According to r2SCAN+SOC, Li2AuAs in No. 194 has a calculated band gap of 0.00 eV.
According to r2SCAN+D4, Ba2ZnF6 in No. 164 has a calculated band gap of 6.77 eV.
According to HSE06+D3(BJ), AsSI in C2/m (on the lattice of SbSI) has a calculated band gap of 1.78 eV.
According to DFT (PBEsol), B6AsP3Sb2 in No. 1 has a calculated band gap of 0.54 eV.
According to r2SCAN meta-GGA, Li4NiZn3 in No. 123 has a calculated band gap of 0.00 eV.
According to optPBE-vdW, AgIr7 in No. 123 (-1.5% biaxial strain parallel to (110)) has a calculated band gap of 0.00 eV.
According to HSE06 hybrid DFT, NaICl2 in No. 166 has a calculated band gap of 3.45 eV.
According to PBEsol+SOC, CeSeH in No. 194 has a calculated band gap of 0.00 eV.
At the BEEF-vdW level, Pd3Ni3GeSi2 in P-6 shows a calculated band gap of 0.00 eV.
At the AM05 level, bismuth oxyselenide in No. 139 (uniaxial strain ∥ [100]: +1%) shows a calculated band gap of 0.35 eV.
At the HSE06 hybrid DFT level, sodium diselenide in No. 194 shows a calculated band gap of 1.50 eV.
At the DFT (PBEsol) level, Cs2SiP2 in No. 72 shows a calculated band gap of 1.23 eV.